Simulation summary

CsCdBiBr6 (P-31c, trigonal)
functional: HSE06
calculated direct band gap: 4.553 eV

GaIn3AlN5 (Imm2, orthorhombic)
functional: r2SCAN
calculated direct band gap: 0.652 eV

Li4Tl2Al2Se3S5 (P1, triclinic)
functional: HSE06
calculated direct band gap: 2.715 eV

Hf2SnS5Se (P3m1, trigonal)
functional: N12-SX
calculated direct band gap: 2.347 eV
median optical excitation energy: 6.095 eV

C40 CrSi2 (P6222), +1.5% biaxial strain in the (0001) plane
functional: HSE06
calculated direct band gap: 1.566 eV
strain energy Es: 7.003 meV atom⁻¹
mean in-plane stress σ∥ (positive = tensile): 6.579 GPa
observed: unstrained CrSi2 (P6222): smallest direct gap = 0.67 eV (optical absorption)

MgAl2GeO6 (R3, rhombohedral), on the lattice of MgAl2SnO6
functional: HSE06
calculated direct band gap: 5.713 eV
mh* (harmonic average over directions): 2.094 m_e

Sc2SbPO6 (R3m, rhombohedral)
functional: B3LYP
calculated direct band gap: 4.942 eV

RuO4 (C2/c, monoclinic), -1% biaxial strain in the (001) plane
functional: BEEF-vdW
calculated direct band gap: 2.528 eV